Calculated properties

SnInF<sub>3</sub> (Cm)
functional: r²SCAN+rVV10
5s orbital population per In atom (occupied states): 1.6
normalized first moment of the occupied In 5s projected density of states about the VBM: -2.50 eV
5p orbital population per In atom (occupied states): 0.7
normalized first moment of the occupied In 5p projected density of states about the VBM: -4.09 eV
5s orbital population per Sn atom (occupied states): 1.6
normalized first moment of the occupied Sn 5s projected density of states about the VBM: -4.98 eV

Mn<sub>2</sub>Tm<sub>2</sub>O<sub>7</sub> (Fd-3m)
functional: r²SCAN+U
5d orbital population per Tm atom (occupied states): 1.1
normalized first moment of the occupied Tm 5d projected density of states about the VBM: -3.03 eV
3d orbital population per Mn atom (occupied states): 4.7
normalized first moment of the occupied Mn 3d projected density of states about the VBM: -3.63 eV
2p orbital population per O atom (occupied states): 4.9
normalized first moment of the occupied O 2p projected density of states about the VBM: -2.43 eV

ScNi9Ge2 (P4/mmm)
functional: r2SCAN
4p orbital population per Ge atom (occupied states): 3.1
occupied Ge 4p band centre relative to E<sub>F</sub>: -4.97 eV

Fe<sub>2</sub>Na<sub>3</sub>SbO<sub>6</sub> (C2/m)
functional: r²SCAN+U
3d orbital population per Fe atom (occupied states): 6.2
normalized first moment of the occupied Fe 3d projected density of states about the VBM: -3.36 eV
5s orbital population per Sb atom (occupied states): 0.7
normalized first moment of the occupied Sb 5s projected density of states about the VBM: -9.06 eV
5p orbital population per Sb atom (occupied states): 1.1
normalized first moment of the occupied Sb 5p projected density of states about the VBM: -5.94 eV

Ir<sub>2</sub>La<sub>6</sub>AsSe<sub>3</sub> (C2/m)
functional: r²SCAN+rVV10
5d orbital population per La atom (occupied states): 2.0
occupied La 5d band centre relative to E<sub>F</sub>: -2.95 eV
4f orbital population per La atom (occupied states): 0.2
occupied La 4f band centre relative to E<sub>F</sub>: -2.38 eV
5d orbital population per Ir atom (occupied states): 8.1
occupied Ir 5d band centre relative to E<sub>F</sub>: -2.62 eV

Nb3Fe8In (P3m1)
functional: r2SCAN
5p orbital population per In atom (occupied states): 2.7
occupied In 5p band centre relative to E<sub>F</sub>: -3.55 eV

C<sub>9</sub>H<sub>11</sub>NO<sub>4</sub>S (P2<sub>1</sub>)
functional: r²SCAN+rVV10
2p orbital population per C atom (occupied states): 2.8
normalized first moment of the occupied C 2p projected density of states about the VBM: -4.32 eV
1s orbital population per H atom (occupied states): 0.7
normalized first moment of the occupied H 1s projected density of states about the VBM: -5.22 eV
2p orbital population per O atom (occupied states): 4.6
normalized first moment of the occupied O 2p projected density of states about the VBM: -3.15 eV

PtPd<sub>6</sub>Ba<sub>2</sub>Ge (C2/m)
functional: r2SCAN
4s orbital population per Ge atom (occupied states): 1.5
occupied Ge 4s band centre relative to E<sub>F</sub>: -9.06 eV
4p orbital population per Ge atom (occupied states): 2.7
occupied Ge 4p band centre relative to E<sub>F</sub>: -3.38 eV

ScRu2Sn (Fm-3m)
functional: r2SCAN
3d orbital population per Sc atom (occupied states): 1.8
occupied Sc 3d band centre relative to E<sub>F</sub>: -1.93 eV
4d orbital population per Ru atom (occupied states): 7.6
occupied Ru 4d band centre relative to E<sub>F</sub>: -1.64 eV
5s orbital population per Sn atom (occupied states): 1.2
occupied Sn 5s band centre relative to E<sub>F</sub>: -8.04 eV

GaIrGe<sub>2</sub> (Cmcm)
functional: r2SCAN
5d orbital population per Ir atom (occupied states): 8.0
occupied Ir 5d band centre relative to E<sub>F</sub>: -3.98 eV
4s orbital population per Ga atom (occupied states): 1.3
occupied Ga 4s band centre relative to E<sub>F</sub>: -6.53 eV
4p orbital population per Ga atom (occupied states): 1.8
occupied Ga 4p band centre relative to E<sub>F</sub>: -5.25 eV

PdCa<sub>2</sub>Si (P2<sub>1</sub>/m)
functional: r2SCAN
4d orbital population per Pd atom (occupied states): 9.6
occupied Pd 4d band centre relative to E<sub>F</sub>: -3.34 eV
3p orbital population per Si atom (occupied states): 3.9
occupied Si 3p band centre relative to E<sub>F</sub>: -2.03 eV

Ga<sub>5</sub>Cu<sub>3</sub>Ca<sub>2</sub> (Ibam)
functional: r2SCAN
3d orbital population per Cu atom (occupied states): 9.7
occupied Cu 3d band centre relative to E<sub>F</sub>: -3.36 eV
4s orbital population per Ga atom (occupied states): 1.3
occupied Ga 4s band centre relative to E<sub>F</sub>: -6.34 eV
4p orbital population per Ga atom (occupied states): 2.6
occupied Ga 4p band centre relative to E<sub>F</sub>: -2.90 eV

SbOF (Pnma)
functional: r²SCAN+rVV10
2p orbital population per F atom (occupied states): 5.6
normalized first moment of the occupied F 2p projected density of states about the VBM: -3.71 eV

Ca<sub>2</sub>(SO<sub>4</sub>)<sub>2</sub>·H<sub>2</sub>O (C2)
functional: r2SCAN
1s orbital population per H atom (occupied states): 0.3
normalized first moment of the occupied H 1s projected density of states about the VBM: -6.23 eV
3p orbital population per S atom (occupied states): 1.2
normalized first moment of the occupied S 3p projected density of states about the VBM: -5.93 eV
2p orbital population per O atom (occupied states): 5.0
normalized first moment of the occupied O 2p projected density of states about the VBM: -2.68 eV

BiSnPt<sub>6</sub> (P4/mmm)
functional: r2SCAN
6s orbital population per Bi atom (occupied states): 1.8
occupied Bi 6s band centre relative to E<sub>F</sub>: -11.65 eV
6p orbital population per Bi atom (occupied states): 2.9
occupied Bi 6p band centre relative to E<sub>F</sub>: -5.67 eV

C<sub>12</sub>H<sub>14</sub>Cl<sub>4</sub>N<sub>4</sub>O<sub>2</sub>Pt (P-1)
functional: r²SCAN+rVV10
2p orbital population per N atom (occupied states): 3.5
normalized first moment of the occupied N 2p projected density of states about the VBM: -6.52 eV
1s orbital population per H atom (occupied states): 0.6
normalized first moment of the occupied H 1s projected density of states about the VBM: -7.32 eV
3p orbital population per Cl atom (occupied states): 5.5
normalized first moment of the occupied Cl 3p projected density of states about the VBM: -2.51 eV

ZrTiSnO6 (P42nm)
functional: r2SCAN
4d orbital population per Zr atom (occupied states): 1.7
normalized first moment of the occupied Zr 4d projected density of states about the VBM: -3.44 eV
3d orbital population per Ti atom (occupied states): 1.9
normalized first moment of the occupied Ti 3d projected density of states about the VBM: -3.40 eV
5s orbital population per Sn atom (occupied states): 0.6
normalized first moment of the occupied Sn 5s projected density of states about the VBM: -6.71 eV

InScLi<sub>2</sub>O<sub>4</sub> (P2/m)
functional: r2SCAN
2p orbital population per O atom (occupied states): 5.1
normalized first moment of the occupied O 2p projected density of states about the VBM: -1.61 eV

Pd<sub>2</sub>BaAsP (I4/mmm)
functional: r2SCAN
5p orbital population per Ba atom (occupied states): 6.0
occupied Ba 5p band centre relative to E<sub>F</sub>: -13.17 eV
4d orbital population per Pd atom (occupied states): 9.3
occupied Pd 4d band centre relative to E<sub>F</sub>: -3.19 eV
4s orbital population per As atom (occupied states): 1.7
occupied As 4s band centre relative to E<sub>F</sub>: -11.04 eV

SnCuTi (P6<sub>3</sub>mc)
functional: r2SCAN
5p orbital population per Sn atom (occupied states): 3.3
occupied Sn 5p band centre relative to E<sub>F</sub>: -3.62 eV

AgSrBa<sub>4</sub> (P2<sub>1</sub>/m)
functional: r2SCAN
5p orbital population per Ba atom (occupied states): 6.0
occupied Ba 5p band centre relative to E<sub>F</sub>: -14.61 eV
4d orbital population per Ag atom (occupied states): 9.9
occupied Ag 4d band centre relative to E<sub>F</sub>: -4.86 eV

NbCu<sub>2</sub>Cs<sub>2</sub>Te<sub>4</sub> (C222)
functional: r²SCAN+rVV10
5p orbital population per Cs atom (occupied states): 6.0
occupied Cs 5p band centre relative to E<sub>F</sub>: -10.15 eV
3d orbital population per Cu atom (occupied states): 9.7
occupied Cu 3d band centre relative to E<sub>F</sub>: -3.46 eV
4d orbital population per Nb atom (occupied states): 4.3
occupied Nb 4d band centre relative to E<sub>F</sub>: -3.24 eV

Pd7AgTe2 (I4/mmm)
functional: r2SCAN
5p orbital population per Te atom (occupied states): 4.0
occupied Te 5p band centre relative to E<sub>F</sub>: -4.93 eV

BaMg2PtGa (I4mm)
functional: r2SCAN
4p orbital population per Ga atom (occupied states): 3.1
occupied Ga 4p band centre relative to E<sub>F</sub>: -1.78 eV